ωB97X-D3(BJ) predicts that gaseous SF6 (name: sulfur hexafluoride) has a zero-point energy correction of 0.580 eV, a harmonic frequency of the softest vibrational mode of 342 cm⁻¹ and a maximum harmonic vibrational wavenumber of 958 cm⁻¹.

harmonic transition-state theory on rev-vdW-DF2 predicts that Mo(OH)(ad) → MoO(ad) + H(ad) on β-Mo<sub>2</sub>N(001) (Mo/N-terminated) (remark: this method missed its lab check on barriers) has a log10 of the forward rate constant in s⁻¹ at 200 °C of 0.9, a log10 of the forward rate constant in s⁻¹ at 300 °C of 2.7, a log10 of the forward rate constant in s⁻¹ at 400 °C of 4.0 and a log10 of the reverse rate coefficient in s⁻¹ per surface site at 300 °C, for unit coverages of the reacting species of -1.0.

PBE0-D3(BJ)//ωB97X-D3(BJ) predicts that gaseous FeF (name: iron monofluoride) (remark: the quartet is spin-contaminated, so the true gap may differ much; a ground state's spin is unsure) has a ΔE<sub>el</sub>(sextet → quartet) of 0.34 eV.

DFT (r2SCAN) predicts that an O atom (bonded to 1 In and 2 Zn; 3.54 Å from the defect) at an O vacancy holding one H (charge -1; as H on metal; the missing O was bonded to 2 In and 1 Zn; nearest metals In at 1.4 Å, In at 2.4 Å, Zn at 2.6 Å, Ga at 3.1 Å and In at 3.7 Å) in amorphous InGaZnO4 of low density (4.75 g/cm³) (remark: such values missed their lab check; a learned potential made the glass; metals trap two of the electrons, and in HSE06 such forms are almost never as stable as charge +1) has a C_Q (e²qQ/h) of ¹⁷O of -4.55 MHz and an asymmetry parameter η of the electric field gradient tensor of 0.74.

r²SCAN+rVV10 gives the reaction O-AlCl2* + NH3 → O-AlCl(NH2)* + HCl (co-reactant's ligand exchange; following O-H* + AlCl3 → O-AlCl2* + HCl; the grafted Al is bonded to one O and one OH of the surface) on hydroxylated (101) surface of α-cristobalite SiO<sub>2</sub>, 4.9 OH nm⁻², all single silanols (1.63 nm² surface cell) a d(Al-N) of the new bond, product of 1.82 Å and a d(H-O) of the new bond, product of 1.01 Å.

scalar-relativistic r²SCAN predicts that an isolated pair of neutral Xe and La atoms (lowest electronic state found, head-on collision, by centre-of-mass energy) (remark: not checked against measurements; r2SCAN's free La atom has a configuration that isn't the lowest in CCSD(T)) has a minimum approach distance at an energy of 1 eV of 2.725 Å, a minimum approach distance at an energy of 3 eV of 2.431 Å, a minimum approach distance at an energy of 10 eV of 2.074 Å, a minimum approach distance at an energy of 30 eV of 1.739 Å and a minimum approach distance at an energy of 100 eV of 1.366 Å.

r²SCAN+rVV10//rev-vdW-DF2 gives Si<sub>2</sub>H<sub>6</sub>* on Si-terminated t-MoSi<sub>2</sub>(112) (remark: the same calculation in rev-vdW-DF2 missed its lab check on binding energies) a ΔG<sub>ads</sub> (harmonic approximation, 200 °C, 10 Pa) of 0.71 eV, a ΔG<sub>ads</sub> (harmonic approximation, 300 °C, 10 Pa) of 0.92 eV and a ΔG<sub>ads</sub> (harmonic approximation, 400 °C, 10 Pa) of 1.13 eV.

hybrid DFT (HSE06) gives the H–vacancy complex (H<sub>i</sub>–V<sub>Ga</sub>) in GaN (charge +1, spin 3/2, about Cs symmetry, nucleus: Ga with 4 N at 1.93 to 1.95 Å, 1.94 Å from the atom with the most spin, mean of 2 alike) (remark: a state with opposed spins is lower; the ground state is unsure; the isotropic part lacks core polarization) a smallest-magnitude principal value of the ⁶⁹Ga hyperfine tensor of -33.2 MHz, a ⁶⁹Ga principal hyperfine coupling constant (second largest in magnitude) of -33.7 MHz and a ⁶⁹Ga principal hyperfine coupling constant (largest in magnitude) of -34.4 MHz.

r²SCAN+rVV10 gives the reaction Si-N + H2O → Si-OH + H-N of one molecule with one Si-N bond in vitreous Si<sub>4</sub>O<sub>5</sub>N<sub>2</sub> (one representative scissile bond of 1.76 Å making angles of 111° and 119° at N, first shells: 3 O and 1 N around the attacked Si, 3 Si around the leaving N) (remark: a learned potential made the glass) a zero-point energy correction to the pre-reaction complex energy (relative to the free gas and the empty glass) of 0.08 eV and a ΔZPE of reaction (vs. free molecule + bare glass) of 0.13 eV.

B2GP-PLYP-D3(BJ)//ωB97X-D3(BJ) predicts that gaseous ReBr3 (name: rhenium tribromide) has a quintet-to-triplet electronic energy change of 0.24 eV.

HSE06-D3(BJ)//r²SCAN+rVV10 predicts that the reaction Zr(CO)2* + 4 F* → Zr vacancy + ZrF4(CO)2(g) at a top Zr atom (originally bonded to 6 F) on β-ZrF4(100) (1.54 nm² cell) (remark: not checked against measurements) has an energy required for desorption of the etch product of 3.22 eV.

transition-state theory on r²SCAN+rVV10 gives the reaction MoO2Cl2 → MoO2Cl* + Cl* at a full inhibitor layer of 3-hexyne (bound by hexyne → C6H9* + ½ H2; 3.3 per nm²) on Mo (110), bare (A = 1.54 nm², P = 10 Pa) (remark: not checked against measurements; from a constrained structure, not a true saddle; the top may be a constrained point on the way into the layer; with estimated vibrations) a log k<sub>b</sub> (base 10, backward reaction, s⁻¹) at 400 °C of -5.0 and a lg of the reactive collision probability at the surface at 400 °C of -3.5.

hybrid DFT (HSE06) gives a substitutional Y dopant (YSi) in Si (total spin moment of 1 μB in the 0 charge state and 0 μB in the -1 charge state) a (0/-) CTL above the VBM of 0.49 eV and a (0/-) CTL below the CBM of 0.65 eV.

B2GP-PLYP-D3(BJ)//ωB97X-D3(BJ) predicts that the gas-phase dissociative ionization e⁻ + In(CH2tBu)Cl2 → In(CH2tBu)Cl⁺ + Cl + 2 e⁻ (remark: not checked against measurements) has a minimum energy thermochemically required for the reaction at 0 K of 10.41 eV.

DFT (LDA) predicts that perovskite-type CaHfO<sub>3</sub> (biaxially strained (001) film, ε = -1%, space group P21/m) (remark: not checked against measurements) has a calculated band-gap energy of 4.41 eV.

harmonic transition-state theory on rev-vdW-DF2 gives Mo(OH)* → MoO* + H* on the Si-terminated Mo<sub>5</sub>Si<sub>3</sub>(110) surface (remark: this method missed its lab check on barriers; the barrier may be too low, as DFT didn't follow the whole path) a log10 of the forward rate constant in s⁻¹ at 200 °C of 2.3, a log10 of the forward rate constant in s⁻¹ at 300 °C of 4.1, a log10 of the forward rate constant in s⁻¹ at 400 °C of 5.3 and a log10 of the reverse rate coefficient in s⁻¹ per surface site at 300 °C, for unit coverages of the reacting species of 1.9.

rev-vdW-DF2 gives atomic C adsorbed on Si/Ti-terminated C54-TiSi2(131) (axes a < b < c) (remark: the surface itself rearranges) a minimum bond length from adsorbed-species carbon to surface silicon of 1.80 Å and a minimum bond length from adsorbed-species carbon to surface titanium of 2.15 Å.

DFT (r2SCAN) gives a substitutional Ti dopant (TiC) in cubic diamond (C) (most stable geometry for each charge state) a relaxation volume ΔV<sub>rel</sub> of the -1 charge state, Fermi energy at the valence band edge of 12.6 Å³, a relaxation volume for q = -1, E<sub>F</sub> at the CBM of 11.8 Å³, a (dE_f/dε_∥)_min over orientations, (001) biaxial strain, tension positive, q = -1, E<sub>F</sub> = E<sub>VBM</sub> of -667 meV/%, a largest (most positive) strain derivative of the formation energy among defect orientations, (001) biaxial tension, charge state -1, Fermi level at the valence band maximum of -567 meV/%, a rate of change of the formation energy with uniaxial-stress tensile strain along [110], q = -1, Fermi energy at the valence band edge, lowest value over orientations of -329 meV/% and a formation energy change per unit tensile strain under [110] uniaxial stress, highest value over orientations, q = -1, E<sub>F</sub> at the valence band maximum of -280 meV/%.

LAK on r²SCAN geometries gives an O atom (bonded to 4 In; 3.61 Å from the defect) at an O vacancy (charge +2; the missing O was bonded to 4 In; nearest metals In at 2.0 Å, In at 2.2 Å, In at 2.3 Å, In at 3.0 Å and Ga at 3.2 Å) in amorphous In-Ga oxide (In:Ga = 3:1) (remark: such values missed their lab check; a learned potential made the glass) a C_Q (e²qQ/h) of ¹⁷O of 1.71 MHz.

r²SCAN+rVV10//rev-vdW-DF2 gives an adlayer of CH<sub>3</sub>C on the Si termination of NbSi<sub>2</sub>(10-12) (surface cell area 1.53 nm²) (remark: not checked against measurements) a ΔE<sub>f</sub> per adsorbate at 0.7 nm^-2 vs. CH<sub>4</sub>(g) and H<sub>2</sub>(g), mean of 1.51 eV, a ΔE<sub>f</sub> per adsorbate at 2.6 nm^-2 vs. CH<sub>4</sub>(g) and H<sub>2</sub>(g), mean of 1.61 eV, a ΔE<sub>f</sub> per adsorbate at 3.9 nm^-2 vs. CH<sub>4</sub>(g) and H<sub>2</sub>(g), mean of 1.76 eV and a ΔE<sub>f</sub> per adsorbate at 4.6 nm^-2 vs. CH<sub>4</sub>(g) and H<sub>2</sub>(g), mean of 1.86 eV.

ωB97X-D3(BJ) predicts that gaseous Sb(OEt)⁻ (doublet, anion of: ethoxoantimony) has a distance between the antimony and oxygen atoms of 2.045 Å.

LAK gives CsCl-type BePd (remark: not checked against measurements; the lattice has imaginary phonons at 295 K in one or more functionals) a ρλ at constant λ of 8.01 ×10⁻¹⁶ Ω m².

PBEsol on HSE06 geometries gives substitutional P on the Al site (PAl) in AlN (charge -3, spin 1/2, about C1 symmetry, nucleus: Al with 4 N at 1.82 to 1.89 Å, 3.13 Å from the atom with the most spin) (remark: this charge is never the stable one) a ²⁷Al quadrupolar coupling constant of -3.53 MHz and a Voronoi atomic spin population ρ of 0.010 electrons.

RPBE on r²SCAN geometries predicts that B-for-Ti substitution in amorphous TiN (averaged over sites) (remark: not checked against measurements; a learned potential made the glass; sites were chosen for an easy hop of the host's atom) has a hopping barrier to a neighbouring vacant Ti site of 1.05 eV.

r²SCAN+rVV10 gives polar orthorhombic (Pca21) ZrO<sub>2</sub> with Ca on 3.12% of the cation sites and compensating vacancies on 1.56% of the O sites ((111) growth plane, -2% biaxial strain, disorder represented by a single quasi-random Zr<sub>31</sub>CaO<sub>63</sub> supercell) a mean Z* of Ca of 2.58 e, a mean Z* of Zr of 5.35 e and a mean Z* of O of -2.67 e.

rev-vdW-DF2 gives CCHCHCHCCH<sub>2</sub>CH<sub>2</sub>CO adsorbed on the Rh (111) facet a minimum bond length from adsorbed-species carbon to surface rhodium of 1.93 Å, a minimum bond length from adsorbed-species oxygen to surface rhodium of 2.17 Å, a longest C–C bond in the adsorbed species of 1.53 Å and a carbon–oxygen bond length in the adsorbate of 1.25 Å.

rev-vdW-DF2 gives the band of the rock of CH3 bonded to N (mixed with the antisymmetric N-C stretch of CH3 bonded to N; the 2nd highest in wavenumber of 3 such; 10 modes per cell) at the reacting site after the step N-H* + Hf(NMe2)4 → N-Hf(NMe2)3* + HNMe2 on β-phase Si<sub>3</sub>N<sub>4</sub> (0001) surface with areal densities of 6.0 NH<sub>2</sub>/nm² and 6.0 NH/nm² (cell area 1.5 nm²) (remark: not checked against measurements; the product may have lower forms) an IR intensity per cell with the field normal to the surface of 9.2 km/mol.

ωB97M-V/SMD//B3LYP-D4 gives the first transition state in the aqueous cleavage of the Si-C bond of Si(OH)3-CH2Cl (a cluster model of a low-k film, as made or after a plasma) by F⁻ (3 further explicit waters, etchant at 1 mol/L, associative path; at this point: Si-F forms) a WBI(Si–C_leaving) of 0.71, an IAO charge on the central Si atom of 1.81 e, a net atomic charge of the leaving C from IAO population analysis of -0.69 e and a Wiberg bond order (WBO) of the forming silicon–fluorine bond of 0.21.

rev-vdW-DF2 predicts that Ti(CH3CH(CH3)O)(CH3C(CH3)O) adsorbed on Al-terminated Al3Ti(110) (remark: the program warned about an electronic state) has a shortest titanium-titanium bond from adsorbate to surface of 2.63 Å, a minimum bond length from adsorbed-species titanium to surface aluminum of 2.73 Å, a minimum bond length from adsorbed-species oxygen to surface aluminum of 1.92 Å, a minimum bond length from adsorbed-species carbon to surface aluminum of 2.13 Å, a longest C–C bond in the adsorbed species of 1.52 Å and a length of the longest Ti-O bond within the adsorbed species of 1.99 Å.

rev-vdW-DF2//r²SCAN+rVV10 gives the reaction [C11H19O2]* + Hf(NMe2)4 → NMe2* + [C11H19O2]Hf(NMe2)3* (Hf(NMe2)4 = tetrakis(dimethylamido)hafnium) at a full inhibitor layer of 2,2,6,6-tetramethyl-3,5-heptanedione (enol) (bound by Hthd → C11H19O2* + ½ H2; 1.3 per nm²) on bare Cu(111) (1.48 nm² cell) (remark: not checked against measurements; a product has no bond to the surface, and might desorb) a reaction energy before product desorption, relative to the separated reactants of -1.92 eV.

ωB97M-V//ωB97X-D3(BJ) gives cleavage of the WCl<sub>3</sub>–F bond in gas-phase WFCl<sub>3</sub> (remark: not checked against measurements) a bond dissociation energy D_0 of 5.08 eV.

transition-state theory on optB88-vdW//r²SCAN+rVV10 predicts that MoCl5 adsorbed on a full inhibitor layer of aniline (bound by aniline → C6H6N* + ½ H2; 4.5 per nm²) on bare TiN(100) (1.78 nm² cell, gas at 10 Pa) (remark: not checked against measurements; it binds more strongly between the inhibitors; its electronic state is in doubt; the adsorbed precursor is ionized, so this holds only at about one per cell; with estimated vibrations) has a log10 of the equilibrium fractional coverage by the intact molecule at 400 °C, ignoring reactions of -5.1.